Computed values

## beta-Si3N4 [P63/m], vacancy of N, on the N site with 3 Si neighbours at a mean 1.74 Å, net spin 0 μB at charge -1 and 1 μB at charge -2, in a metastable form at charge -2
DD-r2SCAN results
remark: such values missed their lab check
emission bandwidth at 0 K for hole capture by a center of charge -2: 0.63 eV

## m-HfO2, Ti_Hf, overall spin moment 0 μB when the defect charge is 0, 1 μB when it is -1
HSE06 results
remark: the host also self-traps holes; such values missed their lab check
emission bandwidth at 0 K for hole capture by a center of charge -1: 0.56 eV

## Si, Mg_Si, overall spin moment 3 μB when the defect charge is +1, 2 μB when it is 0
HISS results
remark: the spin is unsure; such values missed their lab check
emission linewidth at 0 K for electron capture by the +1 charge state: 0.17 eV